According to r²SCAN, NaCaLaF6 (space group P3, No. 143) (ε_biax = -3% in the (0001) plane, all other strains zero) has a mean nearest-neighbor separation of 2.264 Å, a min. Na–1NN distance of 2.227 Å and a longest center-to-vertex distance in the Na coordination polyhedron of 2.265 Å.

At the rVV10 level, manganese ditelluride (space group P-3m1, No. 164) (lattice fixed to that of VTe2) shows a mean nearest-neighbor separation of 2.694 Å and an average distance from the Mn site to its 6 nearest neighbors of 2.694 Å.

At the r²SCAN level, Sc2GaAl2N5 (space group R3m) (on the lattice of Sc2InAl2N5) shows a mean nearest-neighbor separation of 2.165 Å and an average distance from the Ga site to its 6 nearest neighbors of 2.174 Å.

At the r²SCAN level, Ti2BN (space group Cmcm, No. 63) (shear strain of +1.5% between the [100] and [010] directions) shows a mean nearest-neighbor separation of 1.954 Å, a min. Ti–1NN distance of 2.002 Å and a longest center-to-vertex distance in the Ti coordination polyhedron of 2.175 Å.